DFT results

When Co4In3Sn2Sb (space group P3m1) is calculated with GGA-PBEsol, the enthalpy of formation is 0.0 eV per atom.

When trigonal VSn3S2Se6 (space group #156) is calculated with N12 (remark: doubtful: it includes the strain energy of another functional's geometry), the enthalpy of formation is -0.3 eV per atom.

We ran r²SCAN on orthorhombic BaPdSn2 (space group #62) and found that its enthalpy of formation is -0.6 eV per atom.

When monoclinic Bi4SSeTe4 (space group #8) is calculated with r²SCAN+D3(BJ), the enthalpy of formation is -0.3 eV per atom.

We ran rev-vdW-DF2 on hexagonal TiMoS2Te2 (space group #187) and found that its enthalpy of formation is -0.8 eV per atom.

We ran MACE-MPA-0 (machine-learned potential) on orthorhombic Zr2Al3Ga (space group #69) and found that its enthalpy of formation is -0.5 eV per atom.

When MnAl6Sn2 (space group P-62m) is calculated with MACE-MPA-0 (machine-learned potential), the enthalpy of formation is 0.0 eV per atom.

When hexagonal Ga2TeSe (space group #186) is calculated with DFT-LDA, the enthalpy of formation is -0.4 eV per atom.

We ran rMS-RPBEl on rhombohedral Hf2ZrCo9 (space group #166) (remark: doubtful: it includes the strain energy of another functional's geometry) and found that its enthalpy of formation is -0.2 eV per atom.

When monoclinic NiAu2Sn4 (space group #12) is calculated with BEEF-vdW (remark: doubtful: it includes the strain energy of another functional's geometry), the enthalpy of formation is -0.1 eV per atom.

We ran HSE on hexagonal Sr3Pd (space group #182) and found that its enthalpy of formation is -0.4 eV per atom.

When rhombohedral InSiP (space group #160) is calculated with r²SCAN, the enthalpy of formation is -0.2 eV per atom.